Computed values

a-SiO<sub>2</sub> with a surface OH coverage of 4.1 per nm², reaction [C2H3O2]* + MoO2Br2 → Br* + [C2H3O2]MoO2Br at a full inhibitor layer of acetic acid (bound by AcOH + OH* → C2H3O2* + H2O; 3.4 per nm²), less one molecule per cell,, 10 Pa gas pressure, 1.45 nm² cell by transition-state theory on r²SCAN+rVV10 (remark: not checked against measurements; one patch of a glass that a learned potential made; the slab has a lower form; with estimated vibrations) -> log₁₀ of the Arrhenius prefactor for the surface reaction starting from the adsorbed state, in s⁻¹, at 400 °C 13.2, log10 of the first-order rate constant for reaction of the adsorbed species, in s⁻¹, at 400 °C -1.4
clean Ru(0001), reaction MoO2Br2 → MoOBr2* + O*, 10 Pa gas pressure, 1.01 nm² cell by transition-state theory on r²SCAN+rVV10 (remark: this method missed its lab check on sticking probabilities; a higher saddle may lie on the way; a lower path may exist; a structure isn't fully relaxed; the adsorbed molecule has a nearly broken bond; with estimated vibrations) -> log₁₀ of the Arrhenius prefactor for the surface reaction starting from the adsorbed state, in s⁻¹, at 250 °C 13.5, log10 of the first-order rate constant for reaction of the adsorbed species, in s⁻¹, at 250 °C -2.0